Calculated properties

HSE06 with spin–orbit coupling predicts that holes in CsPb(CO3)F [P-6m2] has a largest ratio of power factor to scattering time at room temperature of 9.3 ×10¹⁰ W/(m K² s), a largest ratio of power factor to scattering time at 600 K of 26 ×10¹⁰ W/(m K² s) and a largest ratio of power factor to scattering time at 900 K of 40 ×10¹⁰ W/(m K² s).

r2SCAN+rVV10 gives Rb2S5 [P212121] a vibrational free energy at 50 K of 31 meV atom⁻¹, a vibrational free energy at 100 K of 25 meV atom⁻¹, a vibrational free energy at 200 K of 1 meV atom⁻¹, a vibrational free energy at 298 K of -33 meV atom⁻¹, a vibrational free energy at 600 K of -182 meV atom⁻¹ and a vibrational free energy at 1000 K of -437 meV atom⁻¹.

DFT (r2SCAN) gives Sc3SnB [Pm-3m] an rms vibrational amplitude of scandium along a single axis at T = 0 K of 0.046 Å, an rms vibrational amplitude of tin along a single axis at T = 0 K of 0.038 Å and an rms vibrational amplitude of boron along a single axis at T = 0 K of 0.057 Å.

r2SCAN with spin–orbit coupling predicts that NaCuO [I4/mmm] (remark: The holes are so heavy that they may hop rather than move in bands, which the calculation assumes) has a Seebeck coefficient S of the undoped material at 900 K of -847 uV/K.

DFT (r2SCAN) gives GaP [P42/mnm] a Ga-projected ⟨ωph⟩ of 177 cm^-1 and a P-projected ⟨ωph⟩ of 312 cm^-1.

r2SCAN+U gives CaLaCoNbO6 [Pc] (for T = 300 K) a lattice thermal conductivity along the a axis within a single 100 nm grain of 2.2 W/mK, a lattice thermal conductivity along the b axis within a single 100 nm grain of 2.0 W/mK and a c-axis lattice thermal conductivity of a single 100 nm grain of 2.2 W/mK.

r2SCAN+U predicts that SrV6O11 [Cc] has a convex hull distance ΔE_hull of 6 meV atom⁻¹ and a calculated density of 4.95 g/cm³.

DFT (r2SCAN) gives BaLaBS4 [P21/m] a highest polar LO phonon frequency of 652 cm^-1.

DFT (r2SCAN) predicts that YCuZnAs2 [P3m1] (at 300 K) has a median speed of the phonons responsible for heat conduction along the hardest heat-flow direction of 1.8 km s⁻¹ and a median phonon scattering time for heat-carrying modes in the direction of poorest heat conduction of 12 ps.

HSE06 with spin–orbit coupling gives free carriers (electrons) in Ba3SrMo4O16 [P1] a Seebeck coefficient at 600 K and a carrier concentration of 1e+18 cm⁻³ of -730 uV/K, a Seebeck coefficient at 600 K and a carrier concentration of 1e+19 cm⁻³ of -531 uV/K, a Seebeck coefficient at 600 K and a carrier concentration of 1e+20 cm⁻³ of -334 uV/K and a Seebeck coefficient at 600 K and a carrier concentration of 1e+21 cm⁻³ of -147 uV/K.

r2SCAN with spin–orbit coupling gives holes in K2CuP [Cmcm] (remark: The undoped crystal's own electrons and holes change the coefficient by 10 μV/K or more up to 10¹⁸ per cm³ at 900 K, and the second set's often at heavier doping and lower temperature too. Those values hang on the gap, and on giving electrons and holes the same relaxation time. r2SCAN usually makes a gap too narrow. HSE06 gives these bands a gap of 1.88 eV) a Seebeck coefficient at room temperature and a carrier concentration of 1e+18 cm⁻³ of 651 uV/K, a Seebeck coefficient at room temperature and a carrier concentration of 1e+19 cm⁻³ of 454 uV/K, a Seebeck coefficient at room temperature and a carrier concentration of 1e+20 cm⁻³ of 268 uV/K and a Seebeck coefficient at room temperature and a carrier concentration of 1e+21 cm⁻³ of 121 uV/K.

DFT (r2SCAN) gives InAlP2 [I-42d] a temperature derivative of the conduction band minimum energy at room temperature without thermal expansion of -0.21 meV/K, a zero-point renormalization of the conduction band minimum at fixed lattice parameters of -38 meV and a CBM renormalization at room temperature without thermal expansion of -81 meV.

DFT (r2SCAN) gives Ti4MoIr3 [I4/mmm] an intrinsic resistivity at 300 K of 33.0 μΩ·cm.

DFT (r2SCAN) predicts that Ba3In2O5Cl2 [I4/mmm] has a static dielectric constant of 24.2.

r2SCAN with spin–orbit coupling gives free carriers (electrons) in normal spinel Mg2TiO4 (remark: The electrons are so heavy that they may hop rather than move in bands, which the calculation assumes) a largest ratio of power factor to scattering time at room temperature of 20 ×10¹⁰ W/(m K² s), a largest ratio of power factor to scattering time at 600 K of 18 ×10¹⁰ W/(m K² s) and a largest ratio of power factor to scattering time at 900 K of 16 ×10¹⁰ W/(m K² s).

DFT (r2SCAN) predicts that Pd5SnP [P4/mmm] has a superconducting critical temperature Tc at μ* = 0.10 of 0.28 K and a superconducting critical temperature Tc at μ* = 0.16 of 0.00 K.

DFT (r2SCAN) gives α-Zn2V2O7 a mass-specific heat capacity at room temperature of 0.593 J/(g K).

r2SCAN+U gives MnFeP4O12 [C2/c] (for T = 300 K) a third-order force as a percentage of the second-order force for classical thermal displacements of 13, a four-phonon percentage of the total scattering rate of heat-carrying phonons of 36 and a wave-like tunneling share of κL in percent of 45.

r2SCAN+rVV10 predicts that NH4CdCl3 [Pnma] has a calculated band gap Eg of 4.30 eV.

DFT (r2SCAN) gives Y3(SeO3)4F [P63] a phonon cutoff frequency of 893 cm^-1, a highest zone-centre LO frequency of 893 cm^-1, an average phonon frequency of 349 cm^-1, a Debye temperature θD from the average phonon frequency of 670 K, a largest phonon band gap of 151 cm^-1 and a zero-point energy of 65.0 meV atom⁻¹.

DFT (r2SCAN) predicts that BaGeTeO6 [P-31c] (for T = 300 K) has a median speed of the phonons responsible for heat conduction along the hardest heat-flow direction of 2.1 km s⁻¹ and a median phonon scattering time for heat-carrying modes in the direction of poorest heat conduction of 16 ps.

hybrid DFT (HSE06) predicts that Sr4AsNTe [Cmcm] has an optical dielectric constant of 6.54, a refractive index (RI) of 2.56, a Δn of 0.074, a R (below Eg) of 0.192 and an αel of 31.9 Å³ per formula unit.

HSE06 with spin–orbit coupling predicts that free carriers (electrons) in Sr2Ti3O8 [C2/m] has a Seebeck coefficient at 600 K and a carrier concentration of 1e+18 cm⁻³ of -777 uV/K, a Seebeck coefficient at 600 K and a carrier concentration of 1e+19 cm⁻³ of -579 uV/K, a Seebeck coefficient at 600 K and a carrier concentration of 1e+20 cm⁻³ of -381 uV/K and a Seebeck coefficient at 600 K and a carrier concentration of 1e+21 cm⁻³ of -187 uV/K.

r2SCAN+rVV10 gives cubic antiperovskite Sr3SnO a density of states at the Fermi level with spin-orbit coupling of 0.003 per eV per atom.